Calculated properties

Compound & Symmetry & Case & Method & Relative DMFT spectral weight of the magnetic ions at the poorer gap edge (taken as 0 for no gap or a gap set by a wide band) [%] \\
\hline
NbFeRh2 & No. 123 & double counting: fixed, kelvin: 600 & PBEsol+DMFT at 600 K with a fixed double counting & 0.0 \\
strontium chromite (SrCrO3) & No. 123 & double counting: following, kelvin: 600 & PBEsol+DMFT at 600 K & 0.0 \\